DFT results

one-shot HSE06 on r2SCAN+rVV10 orbitals and geometries gives a slab model of the monoclinic HfO2 (-111) surface (P21/c, free-standing, 5 cation layers) (+3% in-plane biaxial strain, unpassivated) (remark: not checked against measurements) a surface energy (mean of both faces, relative to the equally strained crystal) of 1.27 J m-2, an energy above the unstrained bulk P21/c phase of 431.7 meV per cation and an energy of the equally strained parent crystal relative to the unstrained bulk monoclinic (P21/c) phase of 66.4 meV per cation. PBEsol on r2SCAN+rVV10 geometries predicts that a free-standing (011) film of 8 cation layers cut from monoclinic (P21/c) ZrO2 (2×1 cell, bare) (remark: not checked against measurements) has a surface energy (mean of both faces) of 1.49 J m-2, an energy with respect to the bulk monoclinic (P21/c) phase of 441.0 meV per cation and a vacuum-level difference ΔE_vac between the two sides (absolute value) of 0.00 eV. PBEsol on r2SCAN+rVV10 geometries gives a free-standing (100) film of 5 cation layers cut from monoclinic (P21/c) Hf0.5Zr0.5O2 (Hf and Zr in alternate planes, bare) (remark: not checked against measurements) a surface energy (mean of both faces) of 1.92 J m-2, an energy with respect to the bulk monoclinic (P21/c) phase of 658.1 meV per cation and a vacuum-level difference ΔE_vac between the two sides (absolute value) of 0.19 eV.